Simulation summary

Formula & Space group & Case & Method & Remark & Segregation energy at the site closest to the fault plane (negative = bound) [eV] \\
\hline
Ru & P63/mmc & Zn on Ru's site at the I2 stacking fault on (0001) & PBEsol on r2SCAN geometries & not checked against measurements; the reference site may not be converged & -0.449 \\